{"formula": "missing oxygen atom with 2 added hydrogen atoms near the monolayer-WS2/amorphous-HfO2 interface", "case": "in the amorphous HfO2, 1.1 Å away from interface 1", "xc": "r2SCAN+rVV10", "remark": "one site in one model; the defect moves or rebonds away from this site; a lower structure may be missing; not checked against measurements", "binding energy (positive if bound) relative to 2 separate atoms of interstitial H 5.6 Å into the amorphous HfO2 (Fermi level at the CBM of monolayer WS2) [eV]": -0.28}